1T-HfS2, Be_Hf defect by DD-RSH-CAM → shortest Be–S bond length, q = 0 2.09 Å, off-centre displacement of the Be atom at charge 0 0.95 Å, shortest Be–S bond length, q = -2 2.05 Å, off-centre displacement of the Be atom at charge -2 1.12 Å